## an As dangling bond (backed by one As, one Ga and one In) with added F near the interface of Al2O3 on As-terminated In0.5Ga0.5As(001), 1.3 Å into the In0.5Ga0.5As from interface 2, the lower As-terminated (001) face of In0.5Ga0.5As against Al2O3
TASK results
remark: one site in one model; a lower structure may be missing; the passivant doesn't stay bonded at the defect; the defect moves or rebonds away from this site; the same calculation in HSE06 missed its lab check
(-1/-2) charge transition level above the VBM of In0.5Ga0.5As: 0.07 eV

## gaseous InMe2(OH2), name: aquadimethylindium
ωB97M-V without VV10//ωB97X-D3(BJ) results
remark: not checked against measurements
mean static electronic polarisability: 13.1 Å^3